{"compound": "dicobalt hexacarbonyl tert-butylacetylene adsorbed on bare monoclinic ZrO2(-111)", "system": "coverage 0.75 per nm², reacted: 2 of its O on 1 Zr, 1 of its Co on 1 O, rearranged, and in the adsorbate 1 Co-C bond opened and 1 C-C and 1 Co-C bonds formed", "method": "HSE06-D3//r2SCAN+rVV10", "remark": "not checked against measurements; other products may be lower", "energy change on reactive adsorption of the gas-phase molecule (negative if exothermic) [eV]": -2.31}
{"compound": "HfO2:La (Pca2₁, 12.5% cation-site substitution, 3.12% of O sites vacant for charge balance)", "system": "mechanically free, single Hf28La4O62 SQS, monodomain, long axis as 1, polarization as 3, sign of P taken from the fluorite reference", "method": "r²SCAN", "remark": "not checked against measurements", "33 component of the piezoelectric strain tensor d [pm/V]": 1.4, "31 component of the piezoelectric strain tensor d [pm/V]": -4.6, "32 component of the piezoelectric strain tensor d [pm/V]": -2.5, "15 component of the piezoelectric strain tensor d [pm/V]": -5.7, "24 component of the piezoelectric strain tensor d [pm/V]": 9.6, "effective thin-film piezoelectric constant d33,f, clamped in plane, along c [pm/V]": -0.88}
{"compound": "Cu self-adatom on Cu(111) in the presence of 0.25 ML I", "method": "transition-state theory on PBEsol with r2SCAN+rVV10's prefactor", "remark": "not checked against measurements; the added element's arrangement is assumed; only a scale, as the barrier is under 3 kT", "adatom hop rate per path along the easy diffusion direction at 250 °C [s⁻¹]": 1.5e+11, "adatom hop rate per path along the easy diffusion direction at 400 °C [s⁻¹]": 2.8e+11}
{"compound": "amorphous HfO2 with 6.7 OH per 100 Å² of surface", "system": "reaction O-H* + Hf(NEtMe)4 → O-Hf(NEtMe)3* + HNEtMe (Hf(NEtMe)4 = tetrakis(ethylmethylamido)hafnium) at a full inhibitor layer of aniline (bound by aniline + OH* → C6H6N* + H2O; 4.2 per nm²), 1.19 nm² supercell, gas pressure 10 Pa", "method": "transition-state theory on optB88-vdW//r2SCAN+rVV10", "remark": "not checked against measurements; a surface atom is drawn up, over an unknown barrier; one patch of a glass that a learned potential made; with estimated vibrations", "E_a for desorption of the gaseous product (Arrhenius, 250 °C) [eV]": 0.43, "log10 k_des (k_des in s⁻¹) for the gaseous product at 250 °C": 12.4}
{"compound": "sublimation Zn2(C5H15N2Si)2(Et)2(s) → Zn2(C5H15N2Si)2(Et)2(g) (C5H15N2Si has SMILES CN(C)[N-][Si](C)(C)C)", "system": "molecular crystal, space group P-1, 1 formula unit per primitive cell, an ordered model of a disordered crystal", "method": "rev-vdW-DF2", "remark": "this method missed its lab check on differences between like compounds; this functional's sublimation energies depend on the pseudopotentials", "static sublimation energy without vibrational contributions [kJ/mol]": 129.6, "estimated sublimation enthalpy ΔH_sub at 298 K (static ΔE_sub − 2RT) [kJ/mol]": 124.6, "ΔE (crystal → unrelaxed gas-phase molecules) [kJ/mol]": 132.3, "monomer relaxation energy E(optimized) − E(crystal geometry) [kJ/mol]": -2.8}
{"compound": "SiI3 adsorbed on Si/Ti-terminated C54-TiSi2(131) (axes a < b < c)", "method": "rev-vdW-DF2", "remark": "this method missed its lab check; some starts fell apart, so it may be short-lived", "formation energy (gas-phase references: HI, SiH4, H2) [eV]": -4.88}
{"compound": "a-GaZnO (Ga:Zn = 1:5)", "system": "H atom (neighbours Zn at 1.66 Å (which has 3 O), Zn at 1.74 Å (3 O), Zn at 2.12 Å (3 O); nearest O at 2.80 and 2.83 Å) at an O vacancy holding one H (charge +1; as H on metal; the missing O was bonded to 1 Ga and 3 Zn; nearest metals Zn at 1.5 Å, Zn at 2.1 Å, Zn at 2.1 Å, Ga at 2.4 Å and Zn at 3.4 Å)", "method": "r²SCAN", "remark": "such values missed their lab check, which had only other elements; a learned potential made the glass; the sign means little, as η is near 1", "²H C_Q [MHz]": -0.045, "electric-field-gradient (EFG) asymmetry η": 0.94}
{"compound": "amorphous InGaZnO4 (cooled at 270 K/ps)", "system": "O atom (bonded to 1 In and 2 Ga; 3.86 Å from the defect) at interstitial H (charge -1; as a hydroxyl; nearest metals Ga at 2.5 Å, In at 2.7 Å, Zn at 3.0 Å, In at 3.4 Å and In at 3.5 Å)", "method": "LAK on r2SCAN geometries", "remark": "such values missed their lab check; a learned potential made the glass; it may ionize in a larger cell; metals trap two of the electrons, and in HSE06 such forms are almost never as stable as charge +1", "oxygen-17 quadrupolar coupling C_Q [MHz]": 4.57}
{"compound": "elementary step MoNCl* → MoN* + Cl* on β-Mo2N(001) (Mo/N termination)", "method": "harmonic transition-state theory on rev-vdW-DF2", "remark": "this method missed its lab check on barriers; the saddle has no imaginary mode on a rigid slab", "log10 of the rate constant of the forward reaction in s⁻¹ at 200 °C": 5.1, "log10 of the rate constant of the forward reaction in s⁻¹ at 300 °C": 6.5, "log10 of the rate constant of the forward reaction in s⁻¹ at 400 °C": 7.4, "log10(k_rev/s⁻¹) at 300 °C, per site at unit coverages": 11.6}
{"compound": "bare (0001) face of ruthenium", "system": "reaction Ru(tmm)(CO)3 → C7H5O3Ru* + H* (by C-H scission; Ru(tmm)(CO)3 = tricarbonyl(trimethylenemethane)ruthenium) at a full inhibitor layer of N,N-dimethylaniline (bound by PhNMe2 → C8H10N* + ½ H2; 1.9 per nm²), lateral cell area: 1.57 nm²", "method": "r2SCAN+rVV10", "remark": "the inhibitors move aside, over an unknown barrier", "QTAIM charge of the reacting Ru atom at the transition state [e]": 0.14, "QTAIM charge of the reacting C atom at the transition state [e]": -0.26, "QTAIM charge of the reacting H atom at the transition state [e]": -0.04}
{"compound": "two-atom system of uncharged Ni and Nb in free space", "system": "ΔE = E_pair − ΣE_atom, lowest electronic state identified", "method": "scalar-relativistic Hartree-Fock", "remark": "not checked against measurements", "interaction energy at a separation of 0.25 Å [eV]": 11605.5, "interaction energy at a separation of 0.3 Å [eV]": 7469.6, "interaction energy at a separation of 0.35 Å [eV]": 4999.4, "interaction energy at a separation of 0.4 Å [eV]": 3486.9, "interaction energy at a separation of 0.45 Å [eV]": 2482.6, "interaction energy at a separation of 0.5 Å [eV]": 1813.0}
{"compound": "CsCl-type IrAl(110) with 4.0 Cl atoms per nm², deposited at random and annealed", "system": "mean of 2 samples, 101 Å² surface cell", "method": "r²SCAN", "remark": "not checked against measurements; a wider cell would probably scatter more", "fraction of reflected electrons with conserved in-plane wavevector": 0.82, "probability of electron reflection into another band": 0.11}